(10-11)-oriented KSnF3 surface (space group R-3), 5.3 Å film by HSE06 hybrid DFT → electron affinity 1.09 eV
MnIr3Al2 (space group P-3m1), (10-10) surface, 14.7 Å film by HSE06 hybrid DFT → electronic DOS in a window of about ±0.2 eV centered on the Fermi energy 0.212 states/eV per atom, spin polarisation in the vicinity of the Fermi level 24.92 %, largest on-site spin moment 4.067 Bohr magnetons
NaCd7O8 (space group Fmmm), close pair by DFT-LDA → electronic DOS in a window of about ±0.4 eV centered on the Fermi energy 0.530 states/eV per atom
Hf3ZrC4 (space group Pm-3m), neutral Zr vacancy, 32-atom cell by DFT (PBEsol) (remark: doubtful: the cell's symmetry or starting geometry may have kept it from a lower structure) → electronic DOS in a window of about ±0.4 eV centered on the Fermi energy 0.247 states/eV per atom
(100)-oriented LaPdGeP surface (space group P4/nmm), 12.5 Å film by rev-vdW-DF2 → theoretical band gap 0.00 eV
Ge3C5 (space group Cm) by r2SCAN meta-GGA (remark: doubtful: the cell and its end members may not have kept one structure) → ΔH_mix from the P63/mmc end members Ge and C 662.0 meV per atom
Li2O (space group Pnma), As substituting for O, 1 in 16 by vdW-DF-cx → net spin magnetisation per cell 1 Bohr magnetons, largest on-site spin moment 0.508 Bohr magnetons
In2BiSb3 (space group P-6m2) by PET-OMat-S (machine-learned potential) → highest Gamma-point phonon wavenumber of the calculated cell 98.46 cm⁻¹